{"formula": "rhombohedral trinickel carbide", "case": "tantalum substituting for nickel, on 1 of 24 sublattice sites", "xc": "PBEsol", "density of states within about 0.4 eV of the Fermi level [states/eV per atom]": 0.599}
{"formula": "Sc6CoAg2", "sg": "Amm2", "case": "Zr substituting for Sc (site 2 of 4), 1 in 18", "xc": "PBEsol", "density of states within about 0.4 eV of the Fermi level [states/eV per atom]": 1.344}
{"formula": "ordered Ta0.375Nb0.625P", "sg": "Cm", "case": "neutral niobium vacancy (site 2 of 5), 32-atom supercell", "xc": "HSE06", "density of states within about 0.4 eV of the Fermi level [states/eV per atom]": 0.277}
{"formula": "In2 N1 Sc6", "sg": "Fm-3m", "case": "neutral krypton at an interstitial site, 36-atom supercell", "xc": "r2SCAN", "density of states within about 0.4 eV of the Fermi level [states/eV per atom]": 0.795}
{"formula": "Bi1 Pd2 Te3", "sg": "P-3m1", "case": "phosphorus substituting for tellurium, on 1 of 18 sublattice sites", "xc": "optB88-vdW", "density of states within about 0.4 eV of the Fermi level [states/eV per atom]": 0.474}
{"formula": "NbO (niobium(II) oxide)", "sg": "Pm-3m", "xc": "OFR2", "density of states within about 0.4 eV of the Fermi level [states/eV per atom]": 0.403}
{"formula": "Co3NiSe7S", "sg": "Cm", "xc": "r2SCAN+rVV10", "density of states within about 0.4 eV of the Fermi level [states/eV per atom]": 0.510, "energy of mixing from Co3NiSe8 and Co3NiS8 in the C2/m structure [meV/atom]": 2.342}
{"formula": "Ba5In2Sn", "sg": "Fmmm", "case": "Ga substituting for Sn, 1 in 4", "xc": "r2SCAN", "density of states within about 0.4 eV of the Fermi level [states/eV per atom]": 0.980}
{"formula": "Al1 Mg1 Ni2", "sg": "Fm-3m", "xc": "LDA", "density of states within about 0.4 eV of the Fermi level [states/eV per atom]": 0.544}
{"formula": "SrMg2Rh2", "sg": "I4/mmm", "case": "Li substituting for Mg, 1 in 10", "xc": "HISS", "density of states within about 0.4 eV of the Fermi level [states/eV per atom]": 0.299}
{"formula": "Nb14WMn", "sg": "P4/mmm", "case": "neutral Nb vacancy (site 2 of 5), 32-atom cell", "xc": "TASK", "density of states within about 0.4 eV of the Fermi level [states/eV per atom]": 1.051}
{"formula": "ordered Hf0.375Zr0.625N", "sg": "P-1", "case": "carbon substituting for nitrogen (site 2 of 4), on 1 of 16 sublattice sites", "xc": "r2SCAN", "density of states within about 0.4 eV of the Fermi level [states/eV per atom]": 0.294}
{"formula": "Au1 Ge2 In3 Sr3", "sg": "P31m", "case": "neutral antisite indium on the germanium sublattice, 27-atom supercell", "xc": "EV93", "density of states within about 0.4 eV of the Fermi level [states/eV per atom]": 0.315}
{"formula": "Ag2 In1 Y5", "sg": "I4/mcm", "case": "neutral oxygen at an interstitial site, 32-atom supercell", "xc": "BEEF-vdW", "density of states within about 0.4 eV of the Fermi level [states/eV per atom]": 1.200}
{"formula": "rock-salt scandium monoselenide", "case": "chlorine substituting for selenium, on 1 of 16 sublattice sites", "xc": "optB88-vdW", "density of states within about 0.4 eV of the Fermi level [states/eV per atom]": 0.677}
{"formula": "Au2 Cu2 Sn1", "sg": "P4/mbm", "case": "neutral tin vacancy, 30-atom supercell", "xc": "r2SCAN+SOC", "density of states within about 0.4 eV of the Fermi level [states/eV per atom]": 0.288}
{"formula": "Al1 Cu1 Ti4", "sg": "P4/mmm", "case": "neutral copper vacancy, 24-atom supercell", "xc": "MS0", "remark": "doubtful: the average over energy may be far from the value at the Fermi level itself, and can even change the other way", "density of states within about 0.4 eV of the Fermi level [states/eV per atom]": 0.889}
{"formula": "Sr2Au4InGa3", "sg": "P-4m2", "case": "neutral Au vacancy (site 3 of 3), 30-atom cell", "xc": "MS1", "density of states within about 0.4 eV of the Fermi level [states/eV per atom]": 0.440}
{"formula": "HT-TiPtGe", "xc": "PBEsol", "density of states within about 0.4 eV of the Fermi level [states/eV per atom]": 0.460, "shear modulus (Hill average) [GPa]": 82.52, "Young's modulus (Hill average) [GPa]": 216.2, "Poisson's ratio (Hill average)": 0.310, "longitudinal speed of sound in a polycrystal [km/s]": 5.122, "transverse speed of sound in a polycrystal [km/s]": 2.689}
{"formula": "ordered Hf0.25Zr0.25Ti0.5N", "sg": "P4/mmm", "case": "neutral hafnium vacancy, 32-atom supercell", "xc": "EV93", "density of states within about 0.4 eV of the Fermi level [states/eV per atom]": 0.359}
{"formula": "Ir1 Ta1(001) surface", "sg": "Pmma", "case": "9.6 Å thick layer", "xc": "r2SCAN+SOC", "density of states within about 0.4 eV of the Fermi level [states/eV per atom]": 0.798}
{"formula": "Be12 Nb1", "sg": "I4/mmm", "xc": "vdW-DF3-opt2", "density of states within about 0.4 eV of the Fermi level [states/eV per atom]": 0.199}
{"formula": "Ag1 La4 Zn3", "sg": "P4/mmm", "case": "palladium substituting for silver, on 1 of 4 sublattice sites", "xc": "EV93", "density of states within about 0.4 eV of the Fermi level [states/eV per atom]": 0.975}
{"formula": "Ba2AgZn3Sb4", "sg": "C222", "xc": "PBEsol+D3(BJ)", "density of states within about 0.4 eV of the Fermi level [states/eV per atom]": 0.251}
{"formula": "S4 Ti5", "sg": "I4/m", "case": "chlorine substituting for sulfur, on 1 of 12 sublattice sites", "xc": "r2SCAN", "density of states within about 0.4 eV of the Fermi level [states/eV per atom]": 0.689}
{"formula": "ε-Fe2N-type tungsten hemicarbide", "case": "indium substituting for tungsten, on 1 of 18 sublattice sites", "xc": "MS-PBEl", "density of states within about 0.4 eV of the Fermi level [states/eV per atom]": 0.490}
{"formula": "Ca4AuZn", "sg": "P4/mmm", "case": "neutral Au vacancy, 24-atom cell", "xc": "vdW-DF-C09", "density of states within about 0.4 eV of the Fermi level [states/eV per atom]": 0.812}
{"formula": "Ag1 Co4 Nb1", "sg": "F-43m", "case": "neutral antisite niobium on the silver sublattice, 24-atom supercell", "xc": "r2SCAN", "density of states within about 0.4 eV of the Fermi level [states/eV per atom]": 0.951, "spin polarisation near the Fermi level [%]": -32.88, "net spin moment of the cell [μB]": 26.1, "largest spin moment on one atom [μB]": 1.806}
{"formula": "C1 Co1 La2 Mg1", "sg": "P4/mmm", "case": "silicon substituting for carbon, on 1 of 6 sublattice sites", "xc": "HISS", "density of states within about 0.4 eV of the Fermi level [states/eV per atom]": 0.512}
{"formula": "InGa3AsSb3", "sg": "R3m", "case": "neutral Ga-on-In antisite, 32-atom cell", "xc": "r2SCAN+D4", "density of states within about 0.4 eV of the Fermi level [states/eV per atom]": 0.049}
{"formula": "Ba1 Pb3 Pd1", "sg": "Fmm2", "xc": "rMS-RPBEl", "density of states within about 0.4 eV of the Fermi level [states/eV per atom]": 0.385}
{"formula": "Co1 S2 Te1", "sg": "R-3m", "case": "phosphorus substituting for sulfur, dopant: P, 25%", "xc": "HSE12s", "density of states within about 0.4 eV of the Fermi level [states/eV per atom]": 0.286}